Within r²SCAN, an In atom (with a share of the trapped electrons; neighbours O at 2.09, 2.22, 2.27, 2.39 and 2.43 Å; nearest metal In at 2.84 Å; 3.17 Å from the defect) at interstitial H (charge -1; as a hydroxyl; nearest metals Ga at 2.3 Å, Ga at 2.3 Å, Zn at 2.4 Å, Zn at 2.5 Å and In at 3.2 Å) in amorphous InGaZnO<sub>4</sub> generated with a cooling rate of 270 K/ps (remark: not checked against measurements; a learned potential made the glass; metals trap two of the electrons, and in HSE06 such forms are almost never as stable as charge +1; includes a lasting rearrangement of the glass; without the cell's charged background, about 0.2 eV higher per unit of positive charge; with the core hole its sign may differ) is found to have an initial-state In 1s core-level shift (CLS) from the mean In binding energy in the defect-free film of 0.25 eV and a defect-induced initial-state shift in the In 1s binding energy of the same atom of -0.05 eV.